{"formula": "hydroxylated (101) face of α-cristobalite SiO2 with 4.9 OH nm⁻² present as single silanols", "case": "band of the Si-O stretch of OH bonded to Hf and Si (one mode per cell) at the reacting site before the step Hf-O-H* + SiMe3(NMe2) → Hf-O-SiMe3* + HNMe2 (earlier: HfCl4 binds at O-H and loses Cl as HCl, then H2O replaces the grafted group's Cl with OH, releasing HCl (three times)), A_cell = 1.6 nm²", "xc": "PBEsol", "remark": "not checked against measurements; rough, from few k-points", "total in-plane IR intensity per cell (both components added) [km/mol]": 140}